Simulation summary

Formula  Space group  Case  Functional  Result  lab value
Sb2S3  R-3m, rhombohedral  -  HSE06  computed energy band gap 0.83 eV  Sb2S3 (orthorhombic, Pnma): band gap 1.7 eV (300 K)
ZnInGa2As3Te  Cmc21  -  r2SCAN+rVV10  mass density 5.53 g/cm^3; ΔE vs. competing phases 53 meV per atom; cohesive energy 3.15 eV/atom  -
CsTa2WS6  P6_3/mcm, hexagonal  -  r²SCAN  shear modulus 23 GPa; Young modulus 59 GPa  -
Ta3ZnN  Cmcm, orthorhombic  -  r²SCAN  incompressibility 244 GPa  -
CdZn2SiAs2S2  P-4m2, tetragonal  -  r²SCAN  V/N 21.9 A^3/atom  -
AlTi7N8 (100) surface  Fm-3m, cubic  -  r²SCAN  surface energy 1.50 J/m^2  -
MnV2Se3  P63/mcm  -  r²SCAN  mass density 5.75 g/cm^3; ΔE vs. competing phases 14 meV per atom; cohesive energy 4.37 eV/atom  -
Cs2CrO4  C2/m, monoclinic  -  r2SCAN+U  formation energy -2.08 eV/atom  Cs2CrO4 (Pnma): formation enthalpy -341.57 kcal/mol, or -2.116 eV/atom (298 K)
TaI3Br  C2/m, monoclinic  -  HSE06  computed energy band gap 1.16 eV  -
Ti5Tc4Co2  Cmcm, orthorhombic  dilute Cu dopant  r²SCAN  enthalpy of dissolution per Cu atom 0.69 eV; copper solution energy E_sol at saturation 0.69 eV; misfit volume of Cu -5.3 Å^3; ΔH_sol(saturation) − ΔH_sol(elemental reference) 0.00 eV  -
zincblende GeSi  -  -  r²SCAN  formation energy 0.01 eV/atom  -
Cu5AuGe5BO18  P1, triclinic  -  r2SCAN+U  V/N 16.4 A^3/atom  -